Relaxed structures from a DFT study of Si3H8 adsorbed on Si-terminated C54-TiSi2(111) precovered with 10.3 CH3 per nm²

They can include metastable forms and reference structures, such as a clean host or a free molecule. Learned potentials proposed many of the starting structures, and made any amorphous part.

A slab (C14H50Si51Ti24), relaxed in rev-vdW-DF2 with the first 30 atoms held:
139
Lattice="11.8869 0 0 -3.2621 11.4608 0 0 0 27.5" pbc="T T F"
Si 0.07 2.651 6
Si 6.014 2.651 6
Si 2.945 6.471 6
Si 8.889 6.471 6
Si -0.123 10.292 6
Si 5.82 10.292 6
Si 3.042 1.896 6.934
Si 8.986 1.896 6.934
Si -0.026 5.716 6.934
Si 5.917 5.716 6.934
Si 2.849 9.536 6.934
Si 8.792 9.536 6.934
Ti 5.072 0.384 7.256
Ti 11.016 0.384 7.256
Ti 2.004 4.204 7.256
Ti 7.947 4.204 7.256
Ti -1.065 8.024 7.256
Ti 4.879 8.024 7.256
Ti -0.968 3.448 8.19
Ti 4.975 3.448 8.19
Ti 1.907 7.269 8.19
Ti 7.85 7.269 8.19
Ti -1.162 11.089 8.19
Ti 4.782 11.089 8.19
Si 1.062 1.936 8.512
Si 7.005 1.936 8.512
Si 3.937 5.757 8.512
Si 9.88 5.757 8.512
Si 0.868 9.577 8.512
Si 6.812 9.577 8.512
Si 4.026 1.218 9.409
Si 0.949 5.027 9.45
Si 3.77 8.813 9.44
Si 9.943 1.223 9.48
Si 6.936 5.008 9.484
Si -2.168 8.853 9.454
Si 2.937 3.418 9.683
Si 5.792 7.235 9.698
Si -0.162 7.255 9.71
Si 2.697 11.069 9.672
Si 8.657 11.118 9.736
Si 8.935 3.444 9.807
Si 6.01 2.757 10.533
Si -0.235 10.314 10.475
Si 5.683 10.327 10.525
Si 2.805 6.479 10.635
Si -0.015 2.61 10.733
Si 8.753 6.558 10.812
Ti 7.86 1.105 11.015
Ti 2.123 1.135 11.124
Ti -1.049 5.05 11.055
Ti 4.89 4.967 11.135
Ti 1.729 8.79 11.105
Ti 7.682 8.847 11.078
Ti 1.913 4.26 11.787
Ti 4.699 7.979 11.837
Ti -1.155 8.149 11.84
Ti 5.037 0.409 11.867
Ti 10.745 0.371 11.9
Si 3.981 2.714 12.083
Ti 8.076 4.126 12.08
Si 3.72 10.314 12.233
Si -2.356 10.419 12.327
Si 6.719 6.431 12.452
Si 0.639 6.325 12.732
Si 10.725 3.146 12.799
Si 6.107 9.833 13.038
Si 0.03 10.264 12.955
H 1.741 1.627 13.12
Si 6.239 2.551 13.094
Si 9.665 5.975 13.124
Si 8.937 1.737 13.246
C 2.417 2.515 13.279
Si 3.384 5.789 13.265
H 1.758 3.368 13.591
H 2.293 8.131 13.687
H 4.051 8.358 13.739
C 3.231 7.608 13.918
H -1.533 8.479 13.869
H 5.416 0.1 13.997
H 11.246 0.363 13.986
C 3.033 10.868 13.969
C -2.986 11.174 14.026
C 9.641 7.653 14.097
H 8.642 8.098 14.119
H 2.947 2.281 14.215
H 8.191 4.148 14.34
C 6.448 6.567 14.379
H 1.058 0.331 14.486
C -0.29 3.165 14.536
H 2.725 9.986 14.542
H 3.828 11.388 14.507
C 8.925 4.952 14.587
H 5.537 7.133 14.591
H 0.329 2.271 14.67
H 0.334 4.052 14.697
C 0.524 6.543 14.694
H 8.633 10.368 14.723
H 6.306 5.55 14.765
H 4.316 4.063 14.868
H 7.247 7.051 14.947
C 0.006 10.381 14.907
C 5.976 2.443 15.025
C 3.696 4.952 14.973
H 3.285 7.495 15.015
H 0.409 7.598 14.98
C 6.148 9.72 14.973
H 9.729 4.455 15.135
H -0.331 5.994 15.113
H -1.956 7.359 15.117
C 8.964 1.561 15.167
H 4.912 2.251 15.233
H 1.413 6.157 15.205
H 10.856 3.135 15.342
H 8.417 5.635 15.27
H 6.905 8.99 15.287
H 0.835 9.793 15.326
H -0.93 9.986 15.327
H 0.128 11.42 15.253
H 2.73 4.626 15.393
H 5.179 9.383 15.375
H 6.402 10.675 15.441
H 9.978 1.277 15.476
H 6.535 1.63 15.492
H 6.262 3.379 15.529
H 8.293 0.786 15.553
H 8.71 2.502 15.676
H 4.171 5.617 15.709
H 2.277 2.016 16.252
H 11.03 0.362 17.332
H -0.529 4.086 17.642
H -2.222 10.326 17.556
Si 1.867 1.97 17.69
H 1.632 5.167 17.877
Si 0.437 0.143 18.044
Si 0.816 3.984 18.287
H 3.113 1.8 18.503
H 0.151 0.011 19.505
H 0.628 4.02 19.768

A slab (C14H50Si51Ti24), relaxed in rev-vdW-DF2 with the first 30 atoms held:
139
Lattice="11.8869 0 0 -3.2621 11.4608 0 0 0 27.5" pbc="T T F"
Si 0.07 2.651 6
Si 6.014 2.651 6
Si 2.945 6.471 6
Si 8.889 6.471 6
Si -0.123 10.292 6
Si 5.82 10.292 6
Si 3.042 1.896 6.934
Si 8.986 1.896 6.934
Si -0.026 5.716 6.934
Si 5.917 5.716 6.934
Si 2.849 9.536 6.934
Si 8.792 9.536 6.934
Ti 5.072 0.384 7.256
Ti 11.016 0.384 7.256
Ti 2.004 4.204 7.256
Ti 7.947 4.204 7.256
Ti -1.065 8.024 7.256
Ti 4.879 8.024 7.256
Ti -0.968 3.448 8.19
Ti 4.975 3.448 8.19
Ti 1.907 7.269 8.19
Ti 7.85 7.269 8.19
Ti -1.162 11.089 8.19
Ti 4.782 11.089 8.19
Si 1.062 1.936 8.512
Si 7.005 1.936 8.512
Si 3.937 5.757 8.512
Si 9.88 5.757 8.512
Si 0.868 9.577 8.512
Si 6.812 9.577 8.512
Si 4.026 1.218 9.409
Si 0.948 5.027 9.45
Si 3.769 8.813 9.44
Si 9.943 1.223 9.48
Si 6.935 5.008 9.484
Si -2.168 8.853 9.454
Si 2.937 3.418 9.683
Si 5.792 7.235 9.698
Si -0.162 7.255 9.71
Si 2.697 11.069 9.673
Si 8.656 11.119 9.736
Si 8.935 3.444 9.807
Si 6.009 2.757 10.533
Si -0.235 10.314 10.475
Si 5.683 10.328 10.524
Si 2.805 6.479 10.634
Si -0.015 2.61 10.733
Si 8.753 6.558 10.812
Ti 7.86 1.105 11.015
Ti 2.124 1.134 11.125
Ti -1.05 5.05 11.054
Ti 4.889 4.967 11.136
Ti 1.729 8.79 11.105
Ti 7.681 8.847 11.078
Ti 1.912 4.259 11.787
Ti 4.699 7.979 11.836
Ti -1.155 8.149 11.84
Ti 5.036 0.41 11.867
Ti 10.744 0.371 11.9
Si 3.98 2.714 12.085
Ti 8.076 4.126 12.081
Si 3.72 10.315 12.232
Si -2.356 10.42 12.327
Si 6.718 6.431 12.453
Si 0.637 6.323 12.731
Si 10.724 3.147 12.798
Si 6.105 9.832 13.037
Si 0.029 10.265 12.955
H 1.744 1.626 13.123
Si 6.238 2.553 13.094
Si 9.664 5.976 13.124
Si 8.936 1.737 13.247
C 2.416 2.516 13.282
Si 3.38 5.79 13.266
H 1.756 3.368 13.592
H 2.288 8.133 13.68
H 4.047 8.359 13.737
C 3.226 7.611 13.915
H -1.535 8.48 13.868
H 5.416 0.101 13.996
H 11.245 0.362 13.986
C 3.033 10.87 13.968
C -2.988 11.173 14.026
C 9.64 7.654 14.097
H 8.641 8.098 14.12
H 2.947 2.285 14.219
H 8.193 4.147 14.34
C 6.446 6.568 14.38
H 1.056 0.33 14.487
C -0.293 3.165 14.535
H 2.724 9.988 14.542
H 3.828 11.388 14.506
C 8.925 4.954 14.587
H 5.533 7.133 14.59
H 0.325 2.271 14.669
H 0.331 4.052 14.698
C 0.522 6.541 14.694
H 8.631 10.367 14.723
H 6.303 5.551 14.767
H 4.331 4.079 14.873
H 7.243 7.053 14.948
C 0.007 10.379 14.907
C 5.976 2.445 15.026
C 3.694 4.956 14.975
H 3.276 7.5 15.012
H 0.41 7.595 14.981
C 6.144 9.719 14.971
H 9.73 4.459 15.136
H -0.335 5.994 15.112
H -1.956 7.36 15.117
C 8.963 1.562 15.169
H 4.91 2.259 15.234
H 1.41 6.151 15.205
H 10.851 3.134 15.34
H 8.414 5.636 15.269
H 6.908 8.995 15.286
H 0.833 9.785 15.325
H -0.931 9.988 15.326
H 0.135 11.417 15.254
H 2.732 4.611 15.39
H 5.179 9.373 15.373
H 6.39 10.675 15.441
H 9.977 1.276 15.479
H 6.531 1.629 15.492
H 6.267 3.379 15.531
H 8.29 0.789 15.555
H 8.711 2.503 15.677
H 4.153 5.629 15.715
H 2.226 1.974 16.252
H 11.026 0.231 17.32
H -2.186 10.251 17.571
Si 1.81 1.921 17.688
H -0.693 3.91 17.694
H 1.416 5.107 17.78
Si 0.434 0.054 18.045
Si 0.686 3.9 18.271
H 3.056 1.796 18.509
H -3.122 11.385 19.504
H 0.57 3.98 19.758

A slab (C14H50Si51Ti24), relaxed in rev-vdW-DF2 with the first 30 atoms held:
139
Lattice="11.8869 0 0 -3.2621 11.4608 0 0 0 27.5" pbc="T T F"
Si 0.07 2.651 6
Si 6.014 2.651 6
Si 2.945 6.471 6
Si 8.889 6.471 6
Si -0.123 10.292 6
Si 5.82 10.292 6
Si 3.042 1.896 6.934
Si 8.986 1.896 6.934
Si -0.026 5.716 6.934
Si 5.917 5.716 6.934
Si 2.849 9.536 6.934
Si 8.792 9.536 6.934
Ti 5.072 0.384 7.256
Ti 11.016 0.384 7.256
Ti 2.004 4.204 7.256
Ti 7.947 4.204 7.256
Ti -1.065 8.024 7.256
Ti 4.879 8.024 7.256
Ti -0.968 3.448 8.19
Ti 4.975 3.448 8.19
Ti 1.907 7.269 8.19
Ti 7.85 7.269 8.19
Ti -1.162 11.089 8.19
Ti 4.782 11.089 8.19
Si 1.062 1.936 8.512
Si 7.005 1.936 8.512
Si 3.937 5.757 8.512
Si 9.88 5.757 8.512
Si 0.868 9.577 8.512
Si 6.812 9.577 8.512
Si 4.026 1.218 9.409
Si 0.949 5.027 9.45
Si 3.77 8.813 9.441
Si 9.943 1.223 9.48
Si 6.935 5.008 9.485
Si -2.169 8.854 9.453
Si 2.937 3.418 9.683
Si 5.791 7.234 9.698
Si -0.162 7.255 9.709
Si 2.698 11.068 9.673
Si 8.656 11.119 9.736
Si 8.935 3.443 9.806
Si 6.009 2.756 10.53
Si -0.234 10.315 10.476
Si 5.681 10.327 10.525
Si 2.805 6.479 10.639
Si -0.016 2.611 10.732
Si 8.753 6.559 10.807
Ti 7.86 1.105 11.019
Ti 2.123 1.135 11.122
Ti 4.89 4.965 11.137
Ti -1.051 5.052 11.053
Ti 1.729 8.79 11.105
Ti 7.681 8.847 11.078
Ti 1.912 4.259 11.788
Ti 4.701 7.979 11.837
Ti -1.157 8.15 11.839
Ti 5.035 0.408 11.866
Ti 10.745 0.371 11.9
Si 3.979 2.712 12.082
Ti 8.079 4.126 12.08
Si 3.717 10.312 12.238
Si -2.355 10.421 12.325
Si 6.718 6.428 12.454
Si 0.643 6.331 12.722
Si 10.727 3.151 12.799
Si 6.105 9.835 13.037
Si 0.03 10.262 12.956
H 1.736 1.626 13.114
Si 6.241 2.55 13.084
Si 9.658 5.977 13.121
Si 8.944 1.737 13.251
C 2.415 2.511 13.277
Si 3.385 5.779 13.274
H 1.76 3.365 13.592
H 2.301 8.12 13.71
H 4.058 8.349 13.744
C 3.242 7.598 13.932
H -1.544 8.483 13.865
H 5.414 0.1 14
H 11.246 0.368 13.979
C 3.032 10.871 13.974
C -2.987 11.177 14.022
C 9.631 7.656 14.093
H 8.632 8.099 14.113
H 2.943 2.271 14.213
H 8.193 4.145 14.343
C 6.446 6.561 14.382
H 1.055 0.334 14.485
C -0.287 3.176 14.535
H 2.725 9.99 14.55
H 3.826 11.393 14.511
C 8.925 4.952 14.587
H 5.534 7.126 14.595
H 0.329 2.281 14.674
H 0.34 4.062 14.69
C 0.517 6.559 14.682
H 8.629 10.374 14.721
H 6.303 5.541 14.764
H 4.24 4.011 14.881
C 0.008 10.38 14.909
C 5.978 2.449 15.013
C 3.677 4.938 14.985
H 7.245 7.042 14.953
H 3.309 7.484 15.028
H 0.387 7.613 14.962
C 6.146 9.72 14.972
H 9.732 4.459 15.134
H -0.332 6 15.098
H -1.967 7.363 15.113
C 8.976 1.561 15.175
H 4.919 2.22 15.214
H 1.409 6.187 15.2
H 10.86 3.151 15.342
H 8.416 5.634 15.27
H 6.892 8.978 15.283
H 0.828 9.777 15.327
H -0.935 10.003 15.332
H 0.149 11.417 15.253
H 2.697 4.676 15.421
H 5.173 9.395 15.375
H 6.414 10.67 15.444
H 9.991 1.276 15.485
H 6.563 1.663 15.494
H 6.224 3.4 15.509
H 8.303 0.786 15.559
H 8.721 2.502 15.683
H 4.201 5.579 15.708
H 2.163 1.851 16.206
H 1.155 5.038 17.568
Si 2.119 2.001 17.694
H -0.71 3.511 17.863
H 4.843 3.628 18.021
H 5.2 1.223 18.087
H 1.563 0.727 18.253
Si 0.706 3.789 18.254
Si 4.293 2.33 18.515
H 0.75 4.018 19.73
H 4.252 2.366 20.008

A slab (C14H50Si51Ti24), relaxed in rev-vdW-DF2 with the first 30 atoms held:
139
Lattice="11.8869 0 0 -3.2621 11.4608 0 0 0 27.5" pbc="T T F"
Si 0.07 2.651 6
Si 6.014 2.651 6
Si 2.945 6.471 6
Si 8.889 6.471 6
Si -0.123 10.292 6
Si 5.82 10.292 6
Si 3.042 1.896 6.934
Si 8.986 1.896 6.934
Si -0.026 5.716 6.934
Si 5.917 5.716 6.934
Si 2.849 9.536 6.934
Si 8.792 9.536 6.934
Ti 5.072 0.384 7.256
Ti 11.016 0.384 7.256
Ti 2.004 4.204 7.256
Ti 7.947 4.204 7.256
Ti -1.065 8.024 7.256
Ti 4.879 8.024 7.256
Ti -0.968 3.448 8.19
Ti 4.975 3.448 8.19
Ti 1.907 7.269 8.19
Ti 7.85 7.269 8.19
Ti -1.162 11.089 8.19
Ti 4.782 11.089 8.19
Si 1.062 1.936 8.512
Si 7.005 1.936 8.512
Si 3.937 5.757 8.512
Si 9.88 5.757 8.512
Si 0.868 9.577 8.512
Si 6.812 9.577 8.512
Si 4.026 1.218 9.409
Si 0.948 5.027 9.45
Si 3.77 8.813 9.441
Si 9.943 1.223 9.48
Si 6.935 5.008 9.485
Si -2.168 8.854 9.453
Si 2.937 3.418 9.683
Si 5.791 7.235 9.698
Si -0.162 7.255 9.709
Si 2.698 11.069 9.673
Si 8.657 11.119 9.736
Si 8.935 3.443 9.806
Si 6.009 2.757 10.531
Si -0.235 10.315 10.476
Si 5.682 10.328 10.525
Si 2.805 6.479 10.637
Si -0.015 2.611 10.732
Si 8.753 6.559 10.807
Ti 7.86 1.106 11.018
Ti 2.123 1.134 11.124
Ti 4.889 4.966 11.136
Ti -1.051 5.051 11.053
Ti 1.729 8.79 11.105
Ti 7.681 8.847 11.078
Ti 1.912 4.259 11.787
Ti 4.7 7.98 11.837
Ti -1.157 8.149 11.839
Ti 5.035 0.408 11.867
Ti 10.746 0.372 11.9
Si 3.979 2.713 12.083
Ti 8.079 4.126 12.08
Si 3.719 10.314 12.236
Si -2.355 10.42 12.326
Si 6.717 6.429 12.454
Si 0.641 6.329 12.723
Si 10.727 3.15 12.799
Si 6.105 9.835 13.038
Si 0.03 10.262 12.956
H 1.739 1.627 13.119
Si 6.241 2.55 13.085
Si 9.657 5.976 13.121
Si 8.943 1.736 13.25
C 2.415 2.514 13.279
Si 3.381 5.785 13.269
H 1.758 3.368 13.592
H 2.294 8.128 13.692
H 4.052 8.354 13.74
C 3.232 7.605 13.922
H -1.542 8.481 13.866
H 5.415 0.102 13.998
H 11.247 0.368 13.981
C 3.032 10.871 13.972
C -2.987 11.177 14.023
C 9.633 7.654 14.094
H 8.633 8.098 14.115
H 2.944 2.279 14.216
H 8.192 4.144 14.341
C 6.442 6.564 14.381
H 1.056 0.333 14.487
C -0.289 3.175 14.535
H 2.724 9.99 14.547
H 3.827 11.393 14.509
C 8.921 4.952 14.585
H 5.531 7.13 14.592
H 0.326 2.28 14.676
H 0.337 4.061 14.692
C 0.518 6.553 14.683
H 8.629 10.374 14.723
H 6.298 5.546 14.765
H 4.279 4.044 14.88
C 0.01 10.375 14.909
C 5.977 2.449 15.014
C 3.681 4.949 14.981
H 7.24 7.046 14.952
H 3.289 7.494 15.019
H 0.394 7.607 14.966
C 6.145 9.721 14.972
H 9.728 4.461 15.135
H -0.335 5.998 15.099
H -1.965 7.36 15.114
C 8.971 1.562 15.175
H 4.915 2.238 15.215
H 1.407 6.174 15.2
H 10.855 3.15 15.34
H 8.409 5.634 15.267
H 6.895 8.983 15.284
H 0.828 9.768 15.325
H -0.934 10.001 15.332
H 0.156 11.41 15.256
H 2.707 4.65 15.407
H 5.174 9.391 15.374
H 6.408 10.672 15.443
H 9.986 1.278 15.487
H 6.548 1.65 15.491
H 6.242 3.393 15.514
H 8.297 0.788 15.559
H 8.716 2.503 15.681
H 4.174 5.606 15.711
H 2.199 1.837 16.229
H 0.925 4.955 17.528
Si 2.147 2.014 17.714
H -0.799 3.279 17.872
H 4.742 3.851 17.982
H 5.276 1.484 18.152
Si 0.59 3.687 18.245
H 1.699 0.711 18.301
Si 4.285 2.538 18.527
H 0.625 3.951 19.715
H 4.229 2.633 20.017
